Compound	Space group	Case	Functional	Remark	Result
monoclinic ordered Cd0.8Zn0.2S0.6Se0.4(010) surface	Cm	4.1 Å film	r2SCAN	-	E_vac − E_CBM 3.63 eV
La3As2S	Immm	-	PET-OMat-S (machine-learned potential)	-	ΔHf -1.80 eV per atom
tetragonal Nb5VW4(101) surface	P4/mmm	6.3 Å film	HSE06	doubtful: it includes the strain energy of another functional's geometry	γ_surf 3.40 J m⁻²
monoclinic InGa2As3(100) surface	C2	6.1 Å film	r2SCAN	-	valence band maximum below the vacuum level 5.12 eV
AuInTe2	I-42m	(001) surface, 20.7 Å film	PBEsol	-	calculated minimum vertical band gap 1.347 eV
tetragonal Sr8Ag	I4/mmm	-	r2SCAN+D4	-	ΔHf 0.04 eV per atom
monoclinic Sc3As2Se	C2/c	-	PBEsol	-	density of states N(E) averaged over approximately EF ± 0.4 eV 0.330 states/eV per atom
orthorhombic MoIrSi	Pnma	neutral Si vacancy (VSi), 24-atom cell	r2SCAN	-	mean outward NN displacement Δr around the defect -0.148 angstrom; largest host-atom relaxation distance 0.280 angstrom
monoclinic Ba2TiO4	P21/c	Bi substitutional on Ba (BiBa) (8-fold site), 1 in 8	HSE06	-	calculated largest gap near EF 2.332 eV; calculated E_LUMO − E_HOMO 1.788 eV; net spin magnetic moment per cell 1 Bohr magnetons; largest atomic spin magnetic moment 0.185 Bohr magnetons
monoclinic ordered In0.375Ga0.125Al0.5As	Pm	-	PBEsol	-	average electron effective mass 0.05 m_0
tetragonal Sc5Ru4Rh	P4/mmm	-	PBEsol	-	density of states N(E) averaged over approximately EF ± 0.2 eV 0.788 states/eV per atom
PbCdSn2Te4	C2/m	(010) surface, 8.8 Å film	rev-vdW-DF2	-	calculated minimum vertical band gap 0.501 eV